Simulation summary

crystal; system; method; remark; C_Q(²H) [MHz]; electric-field-gradient (EFG) asymmetry η
underdense amorphous InGaZnO4 of density 5.24 g/cm³; "H atom (of a hydroxyl; nearest O at 0.982 and 2.01 Å; its O has Ga at 1.86 Å (which has 4 O), Zn at 1.92 Å (4 O)) at interstitial H (charge +1; as a hydroxyl; nearest metals Ga at 2.4 Å, Zn at 2.4 Å, In at 3.1 Å, Ga at 3.3 Å and Ga at 3.3 Å)"; HSE06 on r2SCAN geometries; "such values missed their lab check, which had only other elements; a learned potential made the glass"; 0.245; 0.10